DFT results

We ran r²SCAN with spin-orbit coupling, by independent particles and with the shift to HSE06's gap, at 1064 nm on SnCaTe2 (C2/c, #15) (gap: HSE06, wavelength: 1064, thickness: 500) and found that its index of refraction at λ = 1064 nm with spin–orbit interaction (if hν is below the direct bandgap) is 3.99 and its refractive-index anisotropy Δn at 1064 nm (when below the direct energy gap, including spin-orbit effects) is 0.084.